Calculated properties

sphalerite-structure AlN:(Zn,Sn) with 8.33 at.% Zn and 8.33 at.% Sn relative to all cations, zero stress, one Al<sub>40</sub>Zn<sub>4</sub>Sn<sub>4</sub>N<sub>48</sub> special quasirandom structure (SQS) | r²SCAN+rVV10 | volume per cation site: 21.70 Å³
amorphous Ga-Zn oxide (Ga:Zn = 1:2), Zn atom (bonded to 4 O at 1.90 to 2.08 Å), defect-free, quenched sample 6 | r2SCAN (remark: such values missed their lab check; a learned potential made the glass) | quadrupole coupling C_Q of ⁶⁷Zn: 23.5 MHz | field-gradient asymmetry η: 0.29
monoclinic InGaZnO<sub>4</sub> [P2/m], Sn<sub>Ga</sub>-V<sub>Zn</sub> associate, ordered cation arrangement, net magnetization 1 μB (q = 0), 0 μB (q = -1) | HSE06 (remark: one charge is never the lowest (negative U); the carrier changes its orbital on the way; such barriers missed their lab check, and real ones can be far lower) | classical capture barrier from the configuration-coordinate curves (electron capture at charge 0): 0.21 eV | Marcus capture barrier (electron capture at charge 0): 0.37 eV | Marcus capture barrier (hole capture at charge -1): 0.00 eV
MgZn3Se4 [P-43m], Mo on Mg's site, an ordered alloy | r2SCAN (remark: the spin is unsure) | local moment on the Mo atom (charge 0, in its PAW sphere): 3.10 μB | local moment on the Mo atom (charge -1, in its PAW sphere): 3.67 μB
dissociation of adsorbed SiClOCH(CH<sub>3</sub>)<sub>2</sub> into adsorbed SiOCH(CH<sub>3</sub>)<sub>2</sub> and Cl on the Si/Ti-terminated Ti<sub>5</sub>Si<sub>3</sub>(0001) surface | RPBE//rev-vdW-DF2 (remark: not checked against measurements; the program warned about an electronic state) | reaction energy (each species adsorbed separately): -0.68 eV
CrF3(01-12) at its fivefold site, reaction Cr* + F* + Sn(acac)2(g) → Cr(acac)* + SnF(acac)(g) at a top Cr atom (originally bonded to 5 F), 1.27 nm² cell | HSE06-D3(BJ)//r²SCAN+rVV10 (remark: not checked against measurements) | reaction energy of the ligand's uptake: -1.39 eV
non-crystalline Si<sub>3</sub>N<sub>4</sub> with surface concentrations [NH<sub>2</sub>] = 4.3 nm⁻² and [NH] = 4.3 nm⁻², etch step (*N)SiF3 + HF(g) → *NH + SiF4(g) (HF breaking the last Si-N back bond; once the site has reacted with 2 HF), Si center with bond distances of 1.58, 1.58 and 1.58 Å to F and 1.67 Å to N before reaction, 1.67 Å bond cleaved, 1.16 nm² simulation cell | transition-state theory on RPBE//r²SCAN+rVV10 (remark: r2SCAN+rVV10 missed its lab check on barriers; a higher saddle may lie on the way; its edge-sharing tetrahedra may be unusually reactive; one patch of a glass that a learned potential made; one site of one small amorphous model; the surface is metastable, as it has a lower form) | log10 of the rate of crossing the barrier in s⁻¹ (from the gas at 1 Torr, per free site, 250 °C): -6.4 | log10 of the rate of crossing the barrier in s⁻¹ (from the gas at 1 Torr, per free site, 600 °C): -2.9 | log10 of the rate constant of crossing the barrier in s⁻¹ (from the adsorbed state, 25 °C): -10.6 | log10 of the rate constant of crossing the barrier in s⁻¹ (from the adsorbed state, 250 °C): -0.6 | log10 of the rate constant of crossing the barrier in s⁻¹ (from the adsorbed state, 600 °C): 4.7
zinc-blende ZnS [F-43m], interstitial H, charge -1, atom: S with 4 Zn at 2.31 to 2.67 Å, 4.5 Å from the defect | PBEsol ΔSCF on r²SCAN geometries (remark: such values missed their lab check, which had only other elements) | core-level S 2p binding-energy shift (relative to the perfect crystal): -0.64 eV
orthorhombic ordered Mg<sub>0.5</sub>Zn<sub>0.5</sub>O [Pmc2<sub>1</sub>], point defect In<sub>Mg</sub>, atomically ordered alloy | DD-RSH-CAM (remark: a lower state may be missing; a charge may not be stable; a further charge may be stable; this method missed its lab check) | lowest stable charge: -1 e
the reaction CH3CH(CH3)NCH2* → CH3CH(CH3)NCH* + H* on Ni/Si-terminated NiSi(010) (axes b < a < c) | optB88-vdW//rev-vdW-DF2 (remark: not checked against measurements) | reaction energy (each species adsorbed separately): 0.19 eV
aqueous cleavage of the Ga-O bond of Ga(OH)2(H2O)-OZn(OH)(H2O)2 (a cluster model of an oxide of In, Ga, Zn or Sn, such as IGZO or ITO) by OH⁻, hydrolytic pathway, 1 M etchant, 3 added explicit waters | ωB97M-V/C-PCM//B3LYP-D4 (remark: this method missed its lab check; includes the metal's uptake of water; the metal may hold too few waters; forms with a further bridge, which can be much lower, were left out) | Gibbs energy of the transition state relative to the separated reactants (Ga-O breaks, 25 °C): -18.1 kJ/mol
amorphous indium gallium oxide with an atomic In:Ga ratio of 2:1, O atom (bonded to 3 In and 1 Ga; 3.66 Å from the defect) at an O vacancy (charge +2; the missing O was bonded to 4 In; nearest metals In at 2.2 Å, In at 2.4 Å, In at 2.6 Å, In at 2.7 Å and In at 3.5 Å) | HSE06 on r²SCAN geometries (remark: such values missed their lab check; a learned potential made the glass) | quadrupole coupling C_Q of ¹⁷O: 1.93 MHz